{"compound": "cubic potassium bismuthide", "system": "ε_[110] = -1%, uniaxial", "method": "SevenNet-l3i5+D3(BJ) (machine-learned potential)", "energy relative to the unstrained cell [meV/atom]": 0.126, "uniaxial stress, positive in tension [GPa]": -0.098}
{"compound": "scandium(III) oxide", "space_group": "R3m, No. 160", "system": "ε_[1-100] = -1%, uniaxial", "method": "PBEsol", "energy relative to the unstrained cell [meV/atom]": 0.538, "uniaxial stress, positive in tension [GPa]": -1.377}
{"compound": "AlGa2InO6", "space_group": "Cm, No. 8", "system": "ε_[001] = -2%, uniaxial", "method": "PBE", "energy relative to the unstrained cell [meV/atom]": 3.163, "uniaxial stress, positive in tension [GPa]": -4.255}
{"compound": "ferroelectric LiTaO3", "space_group": "R3c", "system": "-1.2% biaxial strain in the (0001) plane", "method": "PBEsol", "energy relative to the unstrained cell [meV/atom]": 2.239, "mean in-plane stress, positive in tension [GPa]": -2.894}
{"compound": "HfO2", "space_group": "P42/nmc", "system": "-2.4% biaxial strain in the (001) plane", "method": "PBEsol", "energy relative to the unstrained cell [meV/atom]": 25.63, "mean in-plane stress, positive in tension [GPa]": -15.97}
{"compound": "3R graphite (carbon)", "system": "(0001)-plane biaxial strain: +1.5%", "method": "LDA", "remark": "doubtful: the pseudopotential, basis or grid may have caused an error", "energy relative to the unstrained cell [meV/atom]": 12.96}
{"compound": "Al5GaP3Sb3", "space_group": "Cm, No. 8", "system": "ε_[010] = -2%, uniaxial", "method": "LDA", "energy relative to the unstrained cell [meV/atom]": 2.990, "uniaxial stress, positive in tension [GPa]": -2.000}
{"compound": "ordered W0.5Mo0.5O3", "system": "2D form, isotropic in-plane strain of +1.5%", "method": "PBEsol", "energy relative to the unstrained cell [meV/atom]": 4.303, "mean in-plane stress, positive in tension [N/m]": 3.052}
{"compound": "ScRuGe", "space_group": "P-62m", "system": "-3.6% biaxial strain in the (0001) plane", "method": "LAK", "energy relative to the unstrained cell [meV/atom]": 37.42, "mean in-plane stress, positive in tension [GPa]": -9.942}
{"compound": "Cd2LaKO4", "space_group": "P4/mmm, No. 123", "system": "uniaxial strain ∥ [100]: +1%, transverse dimensions constant", "method": "SevenNet-0 (machine-learned potential)", "energy relative to the unstrained cell [meV/atom]": 0.755, "uniaxial stress, positive in tension [GPa]": 1.432}
{"compound": "orthorhombic perovskite barium titanium oxide", "system": "(100)-plane biaxial strain: -2%", "method": "PBEsol", "energy relative to the unstrained cell [meV/atom]": 7.034, "mean in-plane stress, positive in tension [GPa]": -4.510}
{"compound": "TaSiAs", "space_group": "P4/nmm", "system": "-0.5% biaxial strain in the (001) plane", "method": "PET-OMAD-S (machine-learned potential)", "energy relative to the unstrained cell [meV/atom]": 0.753, "mean in-plane stress, positive in tension [GPa]": -1.531}